1. InP (space group F-43m), substitutional Si on the In site at the P core of the Lomer edge dislocation, Burgers vector 1/2⟨110⟩, line along ⟨110⟩, glide plane (001), core structure: 5/7 ring, one defect per 16.7 Å of line: r2SCAN meta-GGA (remark: the crystal between the cell's cores is strongly sheared) distance between silicon and its closest atom in the bulk, charge +1 2.31 Å, net charge on the silicon atom from Löwdin population analysis, for the bulk defect with total charge +1 0.48 e